Simulation summary

## RhCo3 in R-3m
PET-OMat-S (machine-learned potential) results
E_form: 0.07 eV atom⁻¹

## Cs2HgPBr6 in P4/mmm
GGA-PBEsol results
E_form: -1.07 eV atom⁻¹

## SnZnSeTe in R3m
LDA results
E_form: -0.28 eV atom⁻¹

## MgMn2Te3 in P-3m1
SevenNet-l3i5 (machine-learned potential) results
E_form: -0.33 eV atom⁻¹

## Ag3Co3Sn2 in R-3m
PET-OMat-S (machine-learned potential) results
E_form: 0.21 eV atom⁻¹

## MnNi2Cu2 in I4/mmm
GGA-PBEsol results
E_form: 0.13 eV atom⁻¹

## TaNbP2 in Cm
PET-OMat-S (machine-learned potential) results
E_form: -0.96 eV atom⁻¹

## Mg3Zn5O8 in Pm
GGA-PBE results
remark: doubtful: it includes the strain energy of another functional's geometry
E_form: -1.86 eV atom⁻¹